DFT results

crystal  symmetry  theory  calculated electronic band gap [eV]  lab value
LaBiSe3  Pnma  HSE06  1.78  -
Hg2Nb2O7  Ima2  r2SCAN  1.09  Hg2Nb2O7 (Fd-3m): band gap 1.8 eV